Calculated properties

[PBEsol] ordered Cd0.5Zn0.5O in No. 123, neutral O monovacancy (V(O)) (next to 4 Cd and 2 Zn), 32-atom host supercell: mean outward shift of the defect site's first shell of neighbours = -0.055 Å, largest shift of a host atom = 0.150 Å
[LDA] tantalum disulphide in No. 166, N substitutional on S (N(S)) (site 2 of 2), sublattice concentration 1/16 (remark: doubtful: it includes the strain energy of another functional's geometry): substitution energy = 0.10 eV
[vdW-DF-cx] La5Y3O8H8 in No. 115: hole mass (harmonic mean over directions) = 0.839 m_e
[MACE-MPA-0+D3(BJ) (machine-learned potential)] MgCdZnO3 (magnesium cadmium zinc oxide) in No. 156: shear modulus (Hill average) = 29.33 GPa, Young's modulus (Hill average) = 80.86 GPa, elastic constant C11 = 158.5 GPa, elastic constant C12 = 80.51 GPa, elastic constant C13 = 80.09 GPa, elastic constant C33 = 206.6 GPa